Simulation summary

According to r2SCAN+rVV10, ZrAtBr2 [Ama2] has an electrons per atom (filled shells, Zr 4d) of 2.8, a band centre from the Fermi level (filled shells, Zr 4d) of -3.97 eV, an electrons per atom (filled shells, At 6p) of 5.1, a band centre from the Fermi level (filled shells, At 6p) of -3.64 eV, an electrons per atom (filled shells, Br 4p) of 5.3 and a band centre from the Fermi level (filled shells, Br 4p) of -4.86 eV.
At the DFT-r2SCAN level, CsLuW2O8 [P2/c] shows an electrons per atom (filled shells, Cs 5p) of 6.0, a band centre from the valence band top (filled shells, Cs 5p) of -5.88 eV, an electrons per atom (filled shells, Lu 5d) of 1.1, a band centre from the valence band top (filled shells, Lu 5d) of -2.92 eV, an electrons per atom (filled shells, Lu 4f) of 14 and a band centre from the valence band top (filled shells, Lu 4f) of -1.44 eV.
According to DFT-r2SCAN, Ni6Ge2Sb [No. 189] has an electrons per atom (filled shells, Ni 3d) of 8.9, a band centre from the Fermi level (filled shells, Ni 3d) of -2.00 eV, an electrons per atom (filled shells, Ge 4s) of 1.5, a band centre from the Fermi level (filled shells, Ge 4s) of -9.77 eV, an electrons per atom (filled shells, Ge 4p) of 3.1 and a band centre from the Fermi level (filled shells, Ge 4p) of -4.52 eV.
According to DFT-r2SCAN, CuLaSrSi3 [No. 69] has an electrons per atom (filled shells, La 5d) of 2.3, a band centre from the Fermi level (filled shells, La 5d) of -2.14 eV, an electrons per atom (filled shells, La 4f) of 0.1, a band centre from the Fermi level (filled shells, La 4f) of -2.04 eV, an electrons per atom (filled shells, Cu 3d) of 9.7 and a band centre from the Fermi level (filled shells, Cu 3d) of -3.54 eV.
According to r2SCAN+U, NbU3K4O12 [No. 229] has an electrons per atom (filled shells, K 3p) of 6.0, a band centre from the valence band top (filled shells, K 3p) of -12.62 eV, an electrons per atom (filled shells, U 6d) of 1.6, a band centre from the valence band top (filled shells, U 6d) of -3.88 eV, an electrons per atom (filled shells, U 5f) of 2.6 and a band centre from the valence band top (filled shells, U 5f) of -1.56 eV.
At the DFT-r2SCAN level, Ag3Au8In2 [Cmmm] shows an electrons per atom (filled shells, Ag 4d) of 9.9, a band centre from the Fermi level (filled shells, Ag 4d) of -4.48 eV, an electrons per atom (filled shells, Au 5d) of 9.7, a band centre from the Fermi level (filled shells, Au 5d) of -4.62 eV, an electrons per atom (filled shells, In 5s) of 1.4 and a band centre from the Fermi level (filled shells, In 5s) of -5.69 eV.
According to DFT-r2SCAN, NiAgTe [No. 216] has an electrons per atom (filled shells, Ag 4d) of 9.8, a band centre from the Fermi level (filled shells, Ag 4d) of -4.78 eV, an electrons per atom (filled shells, Ni 3d) of 9.0, a band centre from the Fermi level (filled shells, Ni 3d) of -1.47 eV, an electrons per atom (filled shells, Te 5s) of 1.8 and a band centre from the Fermi level (filled shells, Te 5s) of -12.35 eV.
At the r2SCAN+rVV10 level, ordered Sn0.5Ge0.5Te [No. 166] shows an electrons per atom (filled shells, Sn 5s) of 1.9, a band centre from the valence band top (filled shells, Sn 5s) of -6.65 eV, an electrons per atom (filled shells, Sn 5p) of 2.0, an electrons per atom (filled shells, Ge 4s) of 1.9, a band centre from the valence band top (filled shells, Ge 4s) of -7.82 eV and an electrons per atom (filled shells, Ge 4p) of 2.1.
At the DFT-r2SCAN level, Ru6Ta5Ti [No. 71] shows an electrons per atom (filled shells, Ti 3d) of 2.7, a band centre from the Fermi level (filled shells, Ti 3d) of -2.87 eV, an electrons per atom (filled shells, Ta 5d) of 3.8, a band centre from the Fermi level (filled shells, Ta 5d) of -3.12 eV, an electrons per atom (filled shells, Ru 4d) of 7.3 and a band centre from the Fermi level (filled shells, Ru 4d) of -3.14 eV.
At the r2SCAN+rVV10 level, Tl4OF2 [No. 121] shows an electrons per atom (filled shells, Tl 6s) of 1.6, a band centre from the valence band top (filled shells, Tl 6s) of -4.00 eV, an electrons per atom (filled shells, Tl 6p) of 0.8, a band centre from the valence band top (filled shells, Tl 6p) of -3.43 eV, an electrons per atom (filled shells, O 2p) of 4.9 and a band centre from the valence band top (filled shells, O 2p) of -1.89 eV.
According to r2SCAN+rVV10, NpMnBa3S6 [No. 167] has an electrons per atom (filled shells, Ba 5p) of 6.0, a band centre from the valence band top (filled shells, Ba 5p) of -12.84 eV, an electrons per atom (filled shells, Mn 3d) of 5.3, a band centre from the valence band top (filled shells, Mn 3d) of -2.93 eV, an electrons per atom (filled shells, Np 6d) of 2.4 and an electrons per atom (filled shells, Np 5f) of 3.9.
According to DFT-r2SCAN, Au15Pt [No. 187] has an electrons per atom (filled shells, Pt 5d) of 9.2, a band centre from the Fermi level (filled shells, Pt 5d) of -2.32 eV, an electrons per atom (filled shells, Au 5d) of 9.8 and a band centre from the Fermi level (filled shells, Au 5d) of -4.18 eV.
According to r2SCAN+U, Mo2MnCsO8 [No. 12] has an electrons per atom (filled shells, O 2p) of 4.8 and a band centre from the valence band top (filled shells, O 2p) of -2.83 eV.
At the r2SCAN+rVV10 level, TaK2RbTe4 [No. 121] shows an electrons per atom (filled shells, Te 5s) of 1.8, a band centre from the valence band top (filled shells, Te 5s) of -9.99 eV, an electrons per atom (filled shells, Te 5p) of 4.7 and a band centre from the valence band top (filled shells, Te 5p) of -1.50 eV.
According to DFT-r2SCAN, K2ZrB2O6 [No. 166] has an electrons per atom (filled shells, K 3p) of 6.0, a band centre from the valence band top (filled shells, K 3p) of -11.96 eV, an electrons per atom (filled shells, Zr 4d) of 1.8, a band centre from the valence band top (filled shells, Zr 4d) of -3.95 eV, an electrons per atom (filled shells, B 2p) of 1.0 and a band centre from the valence band top (filled shells, B 2p) of -4.59 eV.
According to r2SCAN+rVV10, La2YSnN [P4/mmm] has an electrons per atom (filled shells, La 5d) of 2.0, a band centre from the Fermi level (filled shells, La 5d) of -2.23 eV, an electrons per atom (filled shells, La 4f) of 0.2, a band centre from the Fermi level (filled shells, La 4f) of -2.12 eV, an electrons per atom (filled shells, Y 4d) of 1.7 and a band centre from the Fermi level (filled shells, Y 4d) of -2.10 eV.
According to DFT-r2SCAN, ZrPt9Sb2 [P4/mmm] has an electrons per atom (filled shells, Zr 4d) of 2.9, a band centre from the Fermi level (filled shells, Zr 4d) of -4.01 eV, an electrons per atom (filled shells, Pt 5d) of 9.0, a band centre from the Fermi level (filled shells, Pt 5d) of -3.47 eV, an electrons per atom (filled shells, Sb 5s) of 1.7 and a band centre from the Fermi level (filled shells, Sb 5s) of -10.16 eV.
According to DFT-r2SCAN, Fe3S4 [P-1] has an electrons per atom (filled shells, Fe 3d) of 6.4, a band centre from the Fermi level (filled shells, Fe 3d) of -3.67 eV, an electrons per atom (filled shells, S 3p) of 4.6 and a band centre from the Fermi level (filled shells, S 3p) of -3.98 eV.
According to DFT-r2SCAN, K3S3O11H [No. 14] has an electrons per atom (filled shells, K 3p) of 6.0, a band centre from the valence band top (filled shells, K 3p) of -10.78 eV, an electrons per atom (filled shells, H 1s) of 0.4, a band centre from the valence band top (filled shells, H 1s) of -8.46 eV, an electrons per atom (filled shells, S 3p) of 1.3 and a band centre from the valence band top (filled shells, S 3p) of -6.12 eV.
At the DFT-r2SCAN level, Ce4AmN5 [I4/mmm] shows an electrons per atom (filled shells, Am 5f) of 6.4, a band centre from the Fermi level (filled shells, Am 5f) of -0.68 eV, an electrons per atom (filled shells, N 2p) of 3.9 and a band centre from the Fermi level (filled shells, N 2p) of -2.85 eV.
At the DFT-r2SCAN level, Al6TaTi [No. 123] shows an electrons per atom (filled shells, Ti 3d) of 3.2, a band centre from the Fermi level (filled shells, Ti 3d) of -1.49 eV, an electrons per atom (filled shells, Ta 5d) of 4.5, a band centre from the Fermi level (filled shells, Ta 5d) of -2.34 eV, an electrons per atom (filled shells, Al 3p) of 2.2 and a band centre from the Fermi level (filled shells, Al 3p) of -3.83 eV.
According to DFT-r2SCAN, RuSr2O5 [No. 62] has an electrons per atom (filled shells, Ru 4d) of 5.4, a band centre from the valence band top (filled shells, Ru 4d) of -5.12 eV, an electrons per atom (filled shells, O 2p) of 5.0 and a band centre from the valence band top (filled shells, O 2p) of -2.93 eV.
At the r2SCAN+U level, MgGe4V2O12 [No. 1] shows an electrons per atom (filled shells, Ge 4s) of 0.5, a band centre from the valence band top (filled shells, Ge 4s) of -9.11 eV, an electrons per atom (filled shells, Ge 4p) of 1.0, a band centre from the valence band top (filled shells, Ge 4p) of -5.98 eV, an electrons per atom (filled shells, V 3d) of 3.1 and a band centre from the valence band top (filled shells, V 3d) of -2.18 eV.
According to r2SCAN+rVV10, C7H9ClN4O [No. 2] has an electrons per atom (filled shells, C 2p) of 2.4, a band centre from the valence band top (filled shells, C 2p) of -5.49 eV, an electrons per atom (filled shells, H 1s) of 0.6, a band centre from the valence band top (filled shells, H 1s) of -5.77 eV, an electrons per atom (filled shells, O 2p) of 4.7 and a band centre from the valence band top (filled shells, O 2p) of -2.94 eV.
At the r2SCAN+rVV10 level, anti-Ruddlesden–Popper Bi2Ca4O shows an electrons per atom (filled shells, Bi 6s) of 1.8, a band centre from the valence band top (filled shells, Bi 6s) of -10.14 eV, an electrons per atom (filled shells, Bi 6p) of 5.0, a band centre from the valence band top (filled shells, Bi 6p) of -1.55 eV, an electrons per atom (filled shells, O 2p) of 5.4 and a band centre from the valence band top (filled shells, O 2p) of -3.99 eV.
At the DFT-r2SCAN level, PbSr2BaO5 [No. 71] shows an electrons per atom (filled shells, Ba 5p) of 5.9, a band centre from the valence band top (filled shells, Ba 5p) of -11.62 eV, an electrons per atom (filled shells, Pb 6s) of 0.9, a band centre from the valence band top (filled shells, Pb 6s) of -6.86 eV, an electrons per atom (filled shells, Pb 6p) of 0.9 and a band centre from the valence band top (filled shells, Pb 6p) of -3.02 eV.
According to r2SCAN+U, Fe2B2O5 [No. 2] has an electrons per atom (filled shells, Fe 3d) of 6.2, a band centre from the valence band top (filled shells, Fe 3d) of -3.48 eV, an electrons per atom (filled shells, B 2p) of 1.1, a band centre from the valence band top (filled shells, B 2p) of -6.82 eV, an electrons per atom (filled shells, O 2p) of 5.1 and a band centre from the valence band top (filled shells, O 2p) of -5.13 eV.
According to DFT-r2SCAN, Mn4LaB4 [No. 13] has an electrons per atom (filled shells, La 5d) of 2.2, a band centre from the Fermi level (filled shells, La 5d) of -3.28 eV, an electrons per atom (filled shells, La 4f) of 0.2, a band centre from the Fermi level (filled shells, La 4f) of -2.14 eV, an electrons per atom (filled shells, Mn 3d) of 5.7 and a band centre from the Fermi level (filled shells, Mn 3d) of -2.47 eV.
According to DFT-r2SCAN, Ga4Ir5Ni [No. 123] has an electrons per atom (filled shells, Ni 3d) of 8.6, a band centre from the Fermi level (filled shells, Ni 3d) of -2.42 eV, an electrons per atom (filled shells, Ir 5d) of 8.1, a band centre from the Fermi level (filled shells, Ir 5d) of -3.53 eV, an electrons per atom (filled shells, Ga 4s) of 1.0 and a band centre from the Fermi level (filled shells, Ga 4s) of -8.65 eV.
According to DFT-r2SCAN, low-temperature monoclinic BiBaO3 [No. 14] has an electrons per atom (filled shells, O 2p) of 5.1 and a band centre from the valence band top (filled shells, O 2p) of -2.83 eV.
At the DFT-r2SCAN level, FeMnAs [No. 189] shows an electrons per atom (filled shells, As 4p) of 4.1 and a band centre from the Fermi level (filled shells, As 4p) of -4.85 eV.
At the r2SCAN+rVV10 level, C14H24Cu2O18 [P-1] shows an electrons per atom (filled shells, Cu 3d) of 9.2, a band centre from the valence band top (filled shells, Cu 3d) of -1.86 eV, an electrons per atom (filled shells, H 1s) of 0.4, a band centre from the valence band top (filled shells, H 1s) of -7.15 eV, an electrons per atom (filled shells, C 2p) of 2.5 and a band centre from the valence band top (filled shells, C 2p) of -5.21 eV.